According to HSE06 on r2SCAN geometries, a Ga atom (bonded to 4 O; to 5 O without the defect; 2.81 Å from the defect) at interstitial H (charge -1; as a hydroxyl; nearest metals Ga at 2.4 Å, In at 2.7 Å, Ga at 2.8 Å, Ga at 3.1 Å and Ga at 3.2 Å) in amorphous indium-gallium oxide (1:2 In:Ga) (remark: such values missed their lab check; a learned potential made the glass; metals trap two of the electrons, and in HSE06 such forms are almost never as stable as charge +1; includes a lasting rearrangement of the glass) has a quadrupole interaction constant C_Q of the ⁷¹Ga nucleus of 14.2 MHz.

At the HSE06 on r2SCAN geometries level, a Ga atom (bonded to 4 O at 1.84 to 1.93 Å) in amorphous In-Ga-Zn-O (In:Ga:Zn = 2:3:1) (defect-free, quenched sample 6) (remark: such values missed their lab check; a learned potential made the glass) shows a quadrupole interaction constant C_Q of the ⁷¹Ga nucleus of 26.1 MHz.

At the r²SCAN level, a Ga atom (bonded to 4 O; 3.50 Å from the defect) at interstitial H (charge -1; as H on metal; nearest metals Ga at 1.6 Å, Ga at 2.1 Å, In at 3.1 Å, Ga at 3.3 Å and Ga at 3.4 Å) in amorphous In-Ga-Zn oxide (In:Ga:Zn = 1:4:1) (remark: such values missed their lab check; a learned potential made the glass; usually not the lowest form at this charge; includes a lasting rearrangement of the glass) shows a quadrupole interaction constant C_Q of the ⁷¹Ga nucleus of 19.3 MHz and an electric-field-gradient (EFG) asymmetry η of 0.38.

According to r²SCAN, a Ga atom (bonded to 4 O; 3.39 Å from the defect) at an O vacancy holding two H (charge 0; as two H on metals; the missing O was bonded to 4 In; nearest metals In at 2.1 Å, In at 2.2 Å, In at 2.5 Å, In at 2.5 Å and Ga at 3.6 Å) in amorphous In-Ga-Zn-O (In:Ga:Zn = 3:1:2) (remark: such values missed their lab check; a learned potential made the glass) has a quadrupole interaction constant C_Q of the ⁷¹Ga nucleus of 9.3 MHz and an electric-field-gradient (EFG) asymmetry η of 0.79.

At the LAK on r2SCAN geometries level, a Ga atom (bonded to 5 O; 3.95 Å from the defect) at an O vacancy holding one H (charge +1; as H on metal; the missing O was bonded to 1 In and 2 Ga; nearest metals Ga at 1.8 Å, Ga at 2.2 Å, In at 3.3 Å, In at 3.4 Å and Ga at 3.5 Å) in amorphous In-Ga-Zn-O (In:Ga:Zn = 1:2:1) (remark: such values missed their lab check; a learned potential made the glass) shows a quadrupole interaction constant C_Q of the ⁷¹Ga nucleus of 17.6 MHz.

At the r²SCAN level, a Ga atom (bonded to 5 O at 1.84 to 2.25 Å) in amorphous gallium-zinc oxide (2:1 Ga:Zn) (defect-free, quenched sample 4) (remark: such values missed their lab check; a learned potential made the glass) shows a quadrupole interaction constant C_Q of the ⁷¹Ga nucleus of -9.5 MHz and an electric-field-gradient (EFG) asymmetry η of 0.14.

At the r²SCAN level, a Ga atom (bonded to 4 O at 1.81 to 1.90 Å) (the lower in coupling of 2 such) in amorphous Ga-Zn oxide (Ga:Zn = 1:1) (defect-free, quenched sample 4) (remark: such values missed their lab check; a learned potential made the glass) shows a quadrupole interaction constant C_Q of the ⁷¹Ga nucleus of 15.1 MHz and an electric-field-gradient (EFG) asymmetry η of 0.55.

According to r²SCAN, a Ga atom (bonded to 4 O; to 5 O without the defect; 2.31 Å from the defect) at an O vacancy with one H 3.0 Å away (charge -1; as H on metal; the missing O was bonded to 1 In, 1 Ga and 1 Zn; the metals nearest to the vacant site are Zn at 1.6 Å, In at 2.0 Å, Ga at 2.5 Å, Zn at 3.1 Å and Zn at 3.5 Å) in a-InGaZnO4 (cooling rate 270 K/ps) (remark: such values missed their lab check; a learned potential made the glass; it may ionize in a larger cell; metals trap two of the electrons, and in HSE06 such forms are almost never as stable as charge +1; includes a lasting rearrangement of the glass) has a quadrupole interaction constant C_Q of the ⁷¹Ga nucleus of 25.8 MHz and an electric-field-gradient (EFG) asymmetry η of 0.53.

At the HSE06 on r2SCAN geometries level, a Ga atom (bonded to 5 O; 3.67 Å from the defect) at an O vacancy holding two H (charge +2; as one H on metal and a hydroxyl; the missing O was bonded to 3 Ga; nearest metals Ga at 1.9 Å, Ga at 2.3 Å, Ga at 2.5 Å, Ga at 2.7 Å and Ga at 2.9 Å) in amorphous Ga2O3 (remark: such values missed their lab check; a learned potential made the glass) shows a quadrupole interaction constant C_Q of the ⁷¹Ga nucleus of 25.8 MHz.

At the HSE06 on r2SCAN geometries level, a Ga atom (bonded to 5 O; 3.20 Å from the defect) at an O vacancy (charge +2; the missing O was bonded to 3 Ga; nearest metals Ga at 1.8 Å, Ga at 2.0 Å, Ga at 2.4 Å, Ga at 3.2 Å and Ga at 3.2 Å) in amorphous Ga-Zn oxide (Ga:Zn = 5:1) (remark: such values missed their lab check; a learned potential made the glass) shows a quadrupole interaction constant C_Q of the ⁷¹Ga nucleus of -19.1 MHz.

At the r²SCAN level, a Ga atom (with a share of the trapped electrons; neighbours O at 1.88 and 1.92 Å; H at 1.84 Å; nearest metal In at 2.62 Å; 1.84 Å from the defect) at an O vacancy holding one H (charge -1; as H on metal; the missing O was bonded to 3 Ga; nearest metals Ga at 1.9 Å, Ga at 2.1 Å, Ga at 2.2 Å, Ga at 3.2 Å and Ga at 3.3 Å) in amorphous In-Ga oxide (In:Ga = 1:5) (remark: such values missed their lab check; a learned potential made the glass; metals trap two of the electrons, and in HSE06 such forms are almost never as stable as charge +1; the sign means little, as η is near 1) shows a quadrupole interaction constant C_Q of the ⁷¹Ga nucleus of 24.0 MHz and an electric-field-gradient (EFG) asymmetry η of 0.96.

According to HSE06 on r2SCAN geometries, a Ga atom (bonded to 4 O at 1.82 to 1.88 Å) (the higher in coupling of 2 such) in amorphous gallium-zinc oxide (1:5 Ga:Zn) (defect-free, quenched sample 7) (remark: such values missed their lab check; a learned potential made the glass) has a quadrupole interaction constant C_Q of the ⁷¹Ga nucleus of 14.1 MHz.

According to LAK on r2SCAN geometries, a Ga atom (bonded to 4 O; 3.30 Å from the defect) at an O vacancy holding two H (charge 0; as two H on metals; the missing O was bonded to 2 Ga and 1 Zn; nearest metals Zn at 1.7 Å, Ga at 2.3 Å, Ga at 2.3 Å, Zn at 3.4 Å and Ga at 3.4 Å) in amorphous gallium-zinc oxide (1:2 Ga:Zn) (remark: such values missed their lab check; a learned potential made the glass) has a quadrupole interaction constant C_Q of the ⁷¹Ga nucleus of 10.5 MHz.

At the r²SCAN level, a Ga atom (bonded to 4 O; 3.25 Å from the defect) (the highest in coupling of 3 such) at interstitial H (charge -1; as a hydroxyl; nearest metals Ga at 2.4 Å, Zn at 2.4 Å, In at 2.7 Å, Ga at 3.0 Å and Ga at 3.0 Å) in amorphous In-Ga-Zn-O (In:Ga:Zn = 1:3:2) (remark: such values missed their lab check; a learned potential made the glass; metals trap two of the electrons, and in HSE06 such forms are almost never as stable as charge +1; the sign means little, as η is near 1) shows a quadrupole interaction constant C_Q of the ⁷¹Ga nucleus of 20.6 MHz and an electric-field-gradient (EFG) asymmetry η of 0.95.

According to LAK on r2SCAN geometries, a Ga atom (bonded to 4 O; 2.77 Å from the defect) at interstitial H (charge +1; as a hydroxyl; nearest metals Zn at 2.3 Å, Zn at 2.5 Å, Zn at 2.5 Å, Zn at 2.6 Å and Ga at 2.8 Å) in amorphous In-Ga-Zn oxide (In:Ga:Zn = 2:1:3) (remark: such values missed their lab check; a learned potential made the glass) has a quadrupole interaction constant C_Q of the ⁷¹Ga nucleus of 16.7 MHz.

According to HSE06 on r2SCAN geometries, a Ga atom (bonded to 5 O; to 6 O without the defect; 3.80 Å from the defect) at an O vacancy (charge +2; the missing O was bonded to 1 In, 2 Ga and 1 Zn; nearest metals Zn at 2.4 Å, Ga at 2.5 Å, In at 2.8 Å, Ga at 2.9 Å and Ga at 3.5 Å) in amorphous In-Ga-Zn-O (In:Ga:Zn = 3:2:1) (remark: such values missed their lab check; a learned potential made the glass) has a quadrupole interaction constant C_Q of the ⁷¹Ga nucleus of -19.8 MHz.

According to r²SCAN, a Ga atom (bonded to 4 O; 3.60 Å from the defect) at an O vacancy (charge 0; the missing O was bonded to 2 In and 1 Ga; nearest metals In at 1.6 Å, Ga at 1.7 Å, In at 2.2 Å, In at 3.1 Å and Zn at 3.5 Å) in amorphous In-Ga-Zn-O (In:Ga:Zn = 3:1:1) (remark: such values missed their lab check; a learned potential made the glass) has a quadrupole interaction constant C_Q of the ⁷¹Ga nucleus of 16.8 MHz and an electric-field-gradient (EFG) asymmetry η of 0.63.

According to HSE06 on r2SCAN geometries, a Ga atom (bonded to 4 O; 3.55 Å from the defect) at an O vacancy (charge +2; the missing O was bonded to 2 In and 1 Zn; nearest metals In at 2.2 Å, In at 2.3 Å, Zn at 2.5 Å, Zn at 2.9 Å and Ga at 3.5 Å) in amorphous In-Ga-Zn oxide (In:Ga:Zn = 2:1:2) (remark: such values missed their lab check; a learned potential made the glass) has a quadrupole interaction constant C_Q of the ⁷¹Ga nucleus of -19.8 MHz.

At the r²SCAN level, a Ga atom (bonded to 4 O; 2.45 Å from the defect) at interstitial H (charge -1; as a hydroxyl; nearest metals Ga at 2.3 Å, Ga at 2.4 Å, In at 2.6 Å, In at 2.8 Å and Ga at 3.0 Å) in amorphous indium-gallium oxide (2:1 In:Ga) (remark: such values missed their lab check; a learned potential made the glass; it may ionize in a larger cell; metals trap two of the electrons, and in HSE06 such forms are almost never as stable as charge +1; includes a lasting rearrangement of the glass) shows a quadrupole interaction constant C_Q of the ⁷¹Ga nucleus of -14.5 MHz and an electric-field-gradient (EFG) asymmetry η of 0.64.

At the LAK on r2SCAN geometries level, a Ga atom (bonded to 4 O; 3.04 Å from the defect) at an O vacancy holding one H (charge -1; as H on metal; the missing O was bonded to 1 In and 3 Ga; nearest metals In at 1.5 Å, Ga at 1.7 Å, Ga at 2.1 Å, Ga at 2.7 Å and Ga at 3.0 Å) in amorphous indium-gallium oxide (1:1 In:Ga) (remark: such values missed their lab check; a learned potential made the glass; metals trap two of the electrons, and in HSE06 such forms are almost never as stable as charge +1; includes a lasting rearrangement of the glass) shows a quadrupole interaction constant C_Q of the ⁷¹Ga nucleus of 14.5 MHz.